First-principles data

Formula, Symmetry, Case, Method, Directionally averaged hole effective mass (harmonic mean) [m_0]
KCuBi2O2Se2, "P-4m2, no. 115", in the AgCuBi2O2Se2 lattice, PBEsol, 0.556
Cs2Rb2AgAuP2, "C2, no. 5", -, r2SCAN, 1.729